DFT results

## InGaZnO$_4$ (amorphous), O atom (bonded to 3 In; 3.43 Å from the defect) at an O vacancy holding one H (charge -1; as H on metal; the missing O was bonded to 3 In and 1 Zn; nearest metals Zn at 1.6 Å, In at 2.0 Å, In at 2.3 Å, In at 2.5 Å and Ga at 3.6 Å)
LAK on r²SCAN geometries results
remark: such values missed their lab check; a learned potential made the glass; metals trap two of the electrons, and in HSE06 such forms are almost never as stable as charge +1
¹⁷O quadrupolar coupling constant C_Q: 4.40 MHz

## amorphous In-Ga-Zn oxide (In:Ga:Zn = 3:1:2), O atom (bonded to 1 In, 1 Ga and 2 Zn; 2.22 Å from the defect) at interstitial H (charge -1; as H on metal; nearest metals Zn at 1.8 Å, In at 1.8 Å, Ga at 2.3 Å, Zn at 2.6 Å and In at 3.5 Å)
HSE06 on r²SCAN geometries results
remark: such values missed their lab check; a learned potential made the glass; usually not the lowest form at this charge
¹⁷O quadrupolar coupling constant C_Q: -2.96 MHz